Computed values

compound & space group & case & theory & superconducting temperature by isotropic Eliashberg theory [K] \\
\hline
orthorhombic B$_6$Ti$_5$ & Cmmm & - & isotropic Eliashberg theory in r2SCAN & 0.0 \\
hexagonal Al$_3$RuSi$_2$Y$_3$ & P$\bar{6}$2m & - & isotropic Eliashberg theory in r2SCAN & 0.0 \\
Lu3Os & Pnma & - & isotropic Eliashberg theory in r2SCAN & 0.0 \\
Ca2Al3 & R-3m & spin-orbit: if heavy & isotropic Eliashberg theory in r2SCAN & 0.0 \\